GeSiO$_{4}$ (P1, No. 1), P1 ordering, 50% unlike pairs by DFT-PBE (remark: doubtful: the cells may differ in a second way, such as a distortion that only some of them made, so their differences needn't come from the stated change) -> ΔE relative to the C2 ordered structure (75% unlike pairs) -14.78 meV atom⁻¹